Computed values

| crystal | case | method | remark | result |
|---|---|---|---|---|
| the fcc Cu(111) / Ir2Si-terminated MnP-type IrSi(101) junction | listed from the bottom up, matched at 10:2 surface cells, strained by up to 2.2%, each crystal's close-packed rows turned from the last one's by 7° | RPBE | the same calculation in r2SCAN missed its lab check; an idealized interface | interfacial work of adhesion, IrSi overlayer on Cu 2.15 J/m2 |
| coincidence interface of NiAl(110) with Ta-terminated WC-type TaN(0001) | matched at 13:20 surface cells, rotated by 16.1°, TaN strained by 1.5% and -0.6% | r²SCAN | this method missed its lab check; an idealized interface | thermodynamic work of adhesion 4.13 J/m2 |
| the bcc Mo(110) / FeB-type TiSi(010) junction | listed from the bottom up, matched at 14:3 surface cells, strained by up to 1.6%, each crystal's close-packed rows turned from the last one's by 1° | RPBE | the same calculation in r2SCAN missed its lab check; an idealized interface; a lower structure may exist | interfacial work of adhesion, TiSi overlayer on Mo 3.22 J/m2 |
| coincidence interface of Rh(111) with TiN(001) | matched at 16:11 surface cells, rotated by 4.3°, TiN strained by 2.4% and -0.8% | GGA-PBEsol | the same calculation in r2SCAN missed its lab check; an idealized interface | thermodynamic work of adhesion 2.19 J/m2 |
| D022 Al3Ti(112) / 7 atomic planes of Ta-terminated rock-salt TaN(111) / D022 Al3Ti(112) junction | listed from the bottom up, matched at 3:10:3 surface cells, strained by up to 1.5%, each crystal's close-packed rows turned from the last one's by 28° then 28°, the two leads aligned | RPBE | the same calculation in r2SCAN missed its lab check; an idealized interface | Wad (TaN/upper Al3Ti) 3.39 J/m2 |
| junction with 4 monolayers of bcc Ta(110) between two fcc Ir(111) electrodes | listed from the bottom up, matched at 6:5:6 surface cells, strained by up to 0.9%, each crystal's close-packed rows turned from the last one's by 19° then 19°, the two leads twinned | r²SCAN | this method missed its lab check; an idealized interface | work of adhesion between the Ta and the upper Ir 5.73 J/m2 |
| coincidence interface of CoAl(110) with Si-terminated 3C-SiC(111) | matched at 8:11 surface cells, rotated by 12.4°, SiC strained by 3.1% and -3.3% | RPBE | the same calculation in r2SCAN missed its lab check; an idealized interface; the interface was relaxed in a higher electronic state; its electronic or magnetic state is unsure | thermodynamic work of adhesion 3.05 J/m2 |
| hcp Ru(0001) / C11b WSi2(110) junction | listed from the bottom up, matched at 3:1 surface cells, strained by up to 2%, close-packed rows parallel | r²SCAN | this method missed its lab check; an idealized interface | interfacial work of adhesion, WSi2 overlayer on Ru 4.95 J/m2 |
| bcc Mo(110) / 7 atomic planes of Ta-terminated rock-salt TaN(111) / fcc Cu(111) junction | listed from the bottom up, matched at 10:9:12 surface cells, strained by up to 3.8%, each crystal's close-packed rows turned from the last one's by 0° then 29° | RPBE | the same calculation in r2SCAN missed its lab check; an idealized interface; a lower structure may exist | work of adhesion (W_adh) of the TaN interlayer to the lower Mo 5.24 J/m2; adhesion energy per unit area at the upper Cu/TaN interface 3.21 J/m2 |
| hcp Ru(0001) / Al-terminated θ-CuAl2(110) junction | listed from the bottom up, matched at 3:1 surface cells, strained by up to 2.3%, close-packed rows parallel | r²SCAN | this method missed its lab check; an idealized interface | interfacial work of adhesion, CuAl2 overlayer on Ru 3.64 J/m2 |
| (0001)/(111)-oriented Ti(hcp)/Rh(fcc) interface | listed from the bottom up, matched at 13:16 surface cells, strained by up to 0.8%, each crystal's close-packed rows turned from the last one's by 14° | r²SCAN | this method missed its lab check; an idealized interface | work of adhesion between lower Ti and upper Rh 5.43 J/m2 |
| the fcc Rh(111) / D022 Al3Nb(112) junction | listed from the bottom up, matched at 13:3 surface cells, strained by up to 2.4%, each crystal's close-packed rows turned from the last one's by 21° | GGA-PBEsol | the same calculation in r2SCAN missed its lab check; an idealized interface | interfacial work of adhesion, Al3Nb overlayer on Rh 4.43 J/m2 |